Simulation summary

Crystal, Symmetry, Case, Theory, Remark, Result
Ge4Si3Sn, P-43m, -, PBE, -, lowest optical phonon at the zone centre (negative if imaginary) 71.30 cm⁻¹
BInN2, P3m1, -, r2SCAN, -, lowest optical phonon at the zone centre (negative if imaginary) 120.6 cm⁻¹
NiRuSi, F-43m, -, PBE, -, lowest optical phonon at the zone centre (negative if imaginary) 209.2 cm⁻¹
rutile titanium(IV) oxide, P42/mnm, under +1.5% shear between [001] and [100], PBEsol, doubtful, lowest optical phonon at the zone centre (negative if imaginary) 68.76 cm⁻¹
GeN8Si5, F-43m, -, PBEsol, -, lowest optical phonon at the zone centre (negative if imaginary) 283.0 cm⁻¹; mean electronic relative permittivity 5.490; long-wavelength refractive index (mean over directions) 2.343; birefringence (extraordinary less ordinary index) 0.000
GeHf2O8Sn, Immm, external pressure of 2.5 GPa, PBEsol, -, lowest optical phonon at the zone centre (negative if imaginary) 37.93 cm⁻¹
Cd2HgS2Se, Imm2, -, PBE, -, lowest optical phonon at the zone centre (negative if imaginary) 30.89 cm⁻¹
InNbO6Sn2, P4/mmm, -, PBEsol, -, lowest optical phonon at the zone centre (negative if imaginary) -242.7 cm⁻¹